When Ta2O5 (space group C2/m) ((010) biaxial strain, ε∥ = -2.25%, ε⊥ = 0) is calculated with HSE06+BSE, the electron–hole binding energy of the lowest direct excitonic state is 0.729 eV, the first bright exciton energy EX is 4.223 eV and the real part of the complex refractive index at 589 nm with excitonic effects is 2.074. Experiment gives unstrained Ta2O5 (phase not stated) a refractive index of 2.24 (single crystal, at 514.5 nm). We ran LAK on ordered ZrSb0.5P0.5 (space group P6_3/mmc) and found that its density of states within about 0.2 eV of the Fermi energy is 0.241 states/eV per atom.